Calculated properties

* pristine p(2×2)-reconstructed Si$_{0.5}$Ge$_{0.5}$(100) slab with tilted dimers after Br adsorption at 9.8 per nm², 1.23 nm² cell: r²SCAN+rVV10 (remark: a rebuilt layer, which a real surface needn't reach; one random arrangement of the alloy) number of broken back bonds in the cell 12
* clean Ru(10-10) surface after uptake of 8.7 Br atoms/nm², 0.92 nm² cell: r²SCAN+rVV10 (remark: r2SCAN+rVV10's magnetism here may be an artefact) number of broken back bonds in the cell 0
* F-covered HfN(100) at a coverage of 19.6 F atoms/nm², starting from the clean surface, 0.81 nm² cell: r²SCAN+rVV10 (remark: a rebuilt layer, which a real surface needn't reach; the slab may be too thin) number of broken back bonds in the cell 16
* 4H-SiC(0001) surface with every top-layer Si capped by one H, after 12.2 H per nm² are exchanged for Br, 0.98 nm² cell: r²SCAN+rVV10 (remark: a rebuilt layer, which a real surface needn't reach; on the hexagonally stacked one of this polytype's two terraces) number of broken back bonds in the cell 12
* H-covered rutile SnO$_{2}$(110) at 3.1 H/nm², starting from the bare surface, 1.29 nm² cell: r²SCAN+rVV10 (remark: a rebuilt layer, which a real surface needn't reach; electrons probably enter the slab's conduction band, so it's sensitive to the cell and method; sensitive to the slab's thickness) number of broken back bonds in the cell 3
* rearranged form of bare C54-TiSi$_{2}$(001), after adsorbing 23.0 F per nm², 1.57 nm² cell: r²SCAN+rVV10 (remark: a rebuilt layer, which a real surface needn't reach; r2SCAN+rVV10's magnetism here may be an artefact) number of broken back bonds in the cell 51
* clean Au(100) surface after uptake of 5.9 Cl atoms/nm², 1.34 nm² cell: r²SCAN+rVV10 number of broken back bonds in the cell 0